Simulation summary

Compound & Space group & System & Functional & Remark & Log10 of the vacancies per host atom needed to trap half of the F (100 °C) & Log10 of the vacancies per host atom needed to trap half of the F (400 °C) & Log10 of the vacancies per host atom needed to trap half of the F (800 °C) \\
\hline
NbB2 & P6/mmm, #191 & F trapped at a vacancy of B & RPBE on rescaled r2SCAN geometries & not checked against measurements; the real crystal is probably full of vacancies, unlike this ideal one & -30.8 & -17.5 & -11.3 \\
TiB2 & P6/mmm, #191 & F trapped at a vacancy of Ti & r2SCAN meta-GGA & not checked against measurements & -42.6 & -24.2 & -15.7 \\
Ti2CN & I41/amd & F trapped at a vacancy of C & r2SCAN+rVV10 on rescaled r2SCAN geometries & not checked against measurements; the lowest interstitial has a host atom off its site, which may take a high barrier to reach; in the undisturbed crystal it would dissolve less, bind to vacancies much more strongly and perhaps move faster; the lone vacancy reconstructs, with one N atom moved from its own site to a site of C & -70.0 & -38.8 & -24.3 \\